DFT results

AlBN2 (R3m) was studied in hybrid DFT (HSE06), where its calculated band gap equals 4.4 eV.
A freestanding sheet of TiVZrS6 was studied in DFT (PBE), where its calculated band gap equals 0.0 eV.
Within DFT (PBEsol), monoclinic MgCo3O4 (P2/m) (-3.6% uniaxial strain parallel to [010]) is found to have a calculated band gap of 0.0 eV.
Within HSE06@PBE, orthorhombic ordered GeZr0.5Hf0.5O3 (Pmm2) is found to have a calculated band gap of 2.4 eV.